DFT results

HISS gives H_i defect in amorphous Ga-Zn oxide, cation ratio Ga:Zn = 1:2 (sample mean, E_F at the conduction-band edge, referenced to ½H2) (remark: a learned potential made the glass; the activation energy is too high, to judge by measurements) an E_f + E_m (lowest formation energy, long-range migration barrier), q = +1 of 1.11 eV. HSE06 on r2SCAN geometries predicts that the (10-10) IDB* in CdS (cadmium(II) sulfide) (space group P63mc) (remark: not checked against measurements) has a fault energy per unit area of 94.3 mJ/m². optB88-vdW//rev-vdW-DF2 gives HCN(ads) on TiSi(210) (Si-term., b < c < a) (remark: the same calculation in rev-vdW-DF2 missed its lab check on binding energies) a Gibbs adsorption energy within the harmonic approximation at 200 °C and 10 Pa of -0.47 eV, a Gibbs adsorption energy within the harmonic approximation at 300 °C and 10 Pa of -0.21 eV and a Gibbs adsorption energy within the harmonic approximation at 400 °C and 10 Pa of 0.05 eV. ωB97M-V//r2SCAN+rVV10 gives the reaction AlCl3* → Al vacancy + AlCl3(g) at a top Al atom (originally bonded to 5 F) on α-AlF3(01-12), 5c site (surface unit cell of 1.92 nm²) (remark: not checked against measurements; a state may be metastable) an E_des of the etch product of 3.00 eV. r2SCAN+rVV10//rev-vdW-DF2 gives the surface reaction Mo(HCl)(NH2)(ads) → Mo(NH2)(ads) + HCl(ads) on Mo/N-terminated β-Mo2N(001) (remark: this method puts whole depositions too far uphill) a reaction energy with each species adsorbed separately of -0.02 eV. DFT-HSE06 predicts that the point defect Pd_In in zincblende indium(III) arsenide (space group F-43m) (remark: a lower state may be missing; a further charge may be stable; this method missed its lab check) has an only stable charge state q of 0.00 e. rev-vdW-DF2//r2SCAN+rVV10 gives HfI4 adsorbed on a full inhibitor layer of butanethiol (bound by BuSH → C4H9S* + ½ H2; 5.7 per nm²) on Ru(0001) (clean surface) (1.57 nm² surface unit cell) (remark: not checked against measurements) a molecular adsorption energy (negative if bound) of -0.40 eV. B2GP-PLYP-D3(BJ)//ωB97X-D3(BJ) gives the gas-phase dissociation MnH2 → MnH + H (remark: not checked against measurements; a ground state's spin is unsure) a bond dissociation energy at 0 K of 2.92 eV. DFT-HSE06 gives the point defect N_Ga in wurtzite gallium(III) nitride (net spin moment: 1 μB for charge +3, 0 μB for charge +2) a trap level E_t − E_v (+3/+2) of 0.29 eV and a trap depth E_c − E_t (+3/+2) of 2.92 eV. PBEsol on r2SCAN geometries predicts that the As vacancy at the intrinsic stacking fault on (111) in AlAs (aluminium arsenide) (space group F-43m) (net charge +1 e) (remark: not checked against measurements) has a dopant segregation energy at the site closest to the fault plane, taken from the side of the polar fault with the lower dopant energy, negative values meaning segregation is favored of -0.007 eV. r2SCAN+rVV10 predicts that 2-atom iridium cluster on the (100) surface of copper (most stable isomer lying flat on the surface) has a minimum Ir–Ir distance within the cluster of 2.40 Å, a shortest bond length to surface Cu of 2.46 Å, a Q_Bader of the cluster of -0.71 e, a net Hirshfeld spin moment of the cluster of 2.2 μ_B and an adhesion energy of the cluster to the support, without cluster relaxation energy (positive = attractive) of 7.37 eV. B2GP-PLYP-D3(BJ)//ωB97X-D3(BJ) gives gaseous MgCl(NCO) (name: chloro(isocyanato)magnesium) (remark: not checked against measurements) an IP_vert of 10.94 eV, an adiabatic IP of 10.65 eV, an EA (vertical) of 0.49 eV, an adiabatic electron affinity of 1.17 eV and a first VDE of the corresponding monoanion of 1.98 eV. HSE06-D3(BJ)//r2SCAN+rVV10 predicts that the etch step (*Si)(*SiH)2SiH + HF(g) + HF(g) → (*Si)(*SiH)2SiF + HF(g) + H2(g) (HF replacing H, with a second HF as the proton's relay) on hydrogen-terminated silicon (110) with one Si-H bond per top-layer atom (1.25 nm² supercell) (remark: its k-points omit Γ, so the gap may be too wide) has a slab LUMO energy vs. vacuum after reaction, with any gas-phase product removed of -3.18 eV. LAK predicts that ReZrSi (space group P-62m) (r2SCAN lattice parameters and atomic positions) has an areal ballistic conductance for transport normal to the (0001) plane of 0.279 ×10¹⁵ S/m², an areal ballistic conductance for transport normal to the (10-10) plane of 0.133 ×10¹⁵ S/m², an areal ballistic conductance for transport normal to the (11-20) plane of 0.139 ×10¹⁵ S/m² and an areal ballistic conductance for transport normal to the (10-11) plane of 0.262 ×10¹⁵ S/m². DFT-PBEsol gives ZrO2 in the polar orthorhombic Pca2_1 structure with Ca replacing 3.12% of the cations and O vacancies on 1.56% (compensating) and 3.12% (uncompensated) of the O sites (σ = 0, Zr31CaO61 SQS (one configuration), monodomain, direction 1 = longest axis, direction 3 = +P defined from the fluorite structure) (remark: not checked against measurements) a piezoelectric coefficient d33 of -4.1 pm/V, a piezoelectric coefficient d31 of 0.0 pm/V, a piezoelectric coefficient d32 of -3.2 pm/V, a piezoelectric coefficient d15 of -1.7 pm/V, a piezoelectric coefficient d24 of 9.9 pm/V and a thin-film piezoelectric coefficient d33,f along c, substrate-clamped of -5.24 pm/V. a collision-limit estimate on PBE0-D3(BJ) gives the gas-phase reaction Hf(NMe2)3(NC4H8) → Hf(NMe2)3 + NC4H8 (NC4H8: pyrrolidino) (remark: not checked against measurements) an upper limit of log10 k∞ (k∞ in s⁻¹) at 200 °C of -21.4, an upper limit of log10 k∞ (k∞ in s⁻¹) at 300 °C of -14.3 and an upper limit of log10 k∞ (k∞ in s⁻¹) at 400 °C of -9.2.